Computed values

With r²SCAN, we obtain for Cm2RuH6 (Fm-3m, #225) a total magnetic moment of 14.97 μB per formula unit, a volume magnetization μ0M of 1.83 T and a spin polarisation P(EF) of 10 %.
With r2SCAN+U, we obtain for Cu2CmO4 (I41/a) a total magnetic moment of 0.00 μB per formula unit.